[r2SCAN] Y3Au7Ga4 in C2/m: small-sphere absorption in water over the 400–700 nm range = 19 μm²/μm³, small-sphere absorption in water over the 700–1350 nm range = 5.0 μm²/μm³
[HSE06] C14H28Co3N6O20P4 in P-1: calculated bandgap energy = 4.4 eV
[r2SCAN] Mo5TaW4 in P4/mmm: calculated bandgap energy = 0.0 eV
[r2SCAN] MgPd12Y3 in P4/mmm: V/N = 17 Å³ per atom
[r2SCAN shifted to the HSE06 gap] scheelite-type AgTcO4 in I41/a: long-wavelength refractive index = 2.40, high-frequency relative permittivity = 5.77, refractive index n (λ = 589 nm) = 2.58, zero-frequency electronic birefringence Δn(0) = 0.076, double refraction for 589 nm light = 0.117, νd = 8.7
[r2SCAN+rVV10] C11H16Cu3N6OS3 in P-1: nearest-neighbour C–H distance = 1.09 Å, nearest-neighbour C–N distance = 1.17 Å, nearest-neighbour O–N distance = 1.30 Å, nearest-neighbour C–S distance = 1.64 Å, nearest-neighbour Cu–N distance = 1.85 Å, nearest-neighbour Cu–O distance = 1.91 Å
[r2SCAN] O9Sr3Ti2Zr in C2/m: density = 5.22 g cm⁻³
[r2SCAN+rVV10] Ag5Br8Na3 in R-3m: energy separation between the two highest valence bands = 0.00 eV